First-principles data

Crystal; Space group; Case; Method; Remark; Result
Sr5InGa5; P-6m2; Ca substituting for Sr (5-fold site), 1 in 15; HSE; -; mean density of states in a window of roughly ±0.4 eV centred on EF 0.458 states/eV per atom
trigonal Sn4InCu2Au; P-3m1; Ni incorporated on the Cu sublattice, 1 in 8; SCAN; -; mean density of states in a window of roughly ±0.4 eV centred on EF 0.409 states/eV per atom
WZrSe3Te; P-3m1; In substituting for Zr, 25% In; rev-vdW-DF2; -; mean density of states in a window of roughly ±0.4 eV centred on EF 0.302 states/eV per atom
trigonal Sc3AsS2; P-3m1; Si incorporated on the As sublattice, 1 in 4; GGA-PBEsol; -; mean density of states in a window of roughly ±0.4 eV centred on EF 0.399 states/eV per atom
tetragonal ZnRuBa2N; P4/mmm; C incorporated on the N sublattice, 1 in 6; GGA-PBEsol; -; mean density of states in a window of roughly ±0.4 eV centred on EF 0.536 states/eV per atom
orthorhombic Co5RhMo2; Amm2; Ta incorporated on the Mo sublattice (site 1 of 2), 1 in 8; r²SCAN; doubtful: the average over energy may be far from the value at the Fermi level itself, and can even change the other way; "mean density of states in a window of roughly ±0.4 eV centred on EF 0.693 states/eV per atom; spin polarization ratio near the Fermi energy -5.31 %"
NiCu5; Amm2; neutral Cu vacancy (site 1 of 5), 36-atom cell; HLE17; -; mean density of states in a window of roughly ±0.4 eV centred on EF 0.373 states/eV per atom
trigonal ordered PtS0.25Se1.75; P3m1; -; rVV10; -; mean density of states in a window of roughly ±0.4 eV centred on EF 0.273 states/eV per atom
tetragonal In2ZnY; P4/mmm; neutral vacancy on the In sublattice, 32-atom cell; HSE12; -; mean density of states in a window of roughly ±0.4 eV centred on EF 0.347 states/eV per atom
AgS2; Fmmm; -; r²SCAN; -; mean density of states in a window of roughly ±0.4 eV centred on EF 0.152 states/eV per atom
tetragonal ScYSe2; P4/mmm; P incorporated on the Se sublattice (next to 2 Sc and 4 Y), 1 in 16; SOGGA; -; mean density of states in a window of roughly ±0.4 eV centred on EF 0.555 states/eV per atom
cubic ordered Hf0.5Zr0.5V2; F-43m; Ti incorporated on the Hf sublattice, 1 in 4; vdW-DF3-opt2; -; mean density of states in a window of roughly ±0.4 eV centred on EF 1.815 states/eV per atom
tetragonal AlCo4Ti3; P4/mmm; Sn incorporated on the Al sublattice, 1 in 4; r²SCAN; -; "mean density of states in a window of roughly ±0.4 eV centred on EF 0.391 states/eV per atom; spin polarization ratio near the Fermi energy 82.68 %; total spin moment per cell 12.79 μ_B; maximum local spin moment 1.245 μ_B"
orthorhombic Cu7Ag; Cmmm; Au incorporated on the Ag sublattice, 1 in 4; BEEF-vdW; -; mean density of states in a window of roughly ±0.4 eV centred on EF 0.283 states/eV per atom
rhombohedral Ti4Hf3C7; R-3m; Ta incorporated on the Hf sublattice (site 2 of 2), 11.1% Ta; r²SCAN; -; mean density of states in a window of roughly ±0.4 eV centred on EF 0.135 states/eV per atom
monoclinic PdPt7Ge2Si6; Pm; neutral vacancy on the Pt sublattice (site 4 of 7), 32-atom cell; GGA-PBEsol; -; mean density of states in a window of roughly ±0.4 eV centred on EF 0.268 states/eV per atom
tetragonal GaZn2Sc3; P4/mmm; neutral H interstitial, 24-atom cell; HISS; -; mean density of states in a window of roughly ±0.4 eV centred on EF 0.417 states/eV per atom
cubic PtCr4Mo; F-43m; -; optB88-vdW; -; mean density of states in a window of roughly ±0.4 eV centred on EF 0.981 states/eV per atom
tetragonal Ag5Sc; P4/mmm; Au incorporated on the Ag sublattice (next to 10 Ag), 1 in 20; r²SCAN; -; mean density of states in a window of roughly ±0.4 eV centred on EF 0.413 states/eV per atom
triclinic Cu2PdPt8; P-1; neutral Pd-on-Cu antisite defect, 33-atom cell; r²SCAN; -; mean density of states in a window of roughly ±0.4 eV centred on EF 1.149 states/eV per atom
monoclinic Sc6Te3SeS2; C2/m; -; v2-sregTM; -; mean density of states in a window of roughly ±0.4 eV centred on EF 0.489 states/eV per atom
trigonal Zr8NO2; P-3m1; -; HSE; -; mean density of states in a window of roughly ±0.4 eV centred on EF 0.580 states/eV per atom
ScTi2Al4; I4/mmm; neutral Ti vacancy, 28-atom cell; GGA-PBEsol; -; mean density of states in a window of roughly ±0.4 eV centred on EF 0.886 states/eV per atom
monoclinic TaZrHf2S8; P2/m; Bi incorporated on the Hf sublattice (site 1 of 2), 1 in 4; rVV10; -; mean density of states in a window of roughly ±0.4 eV centred on EF 0.367 states/eV per atom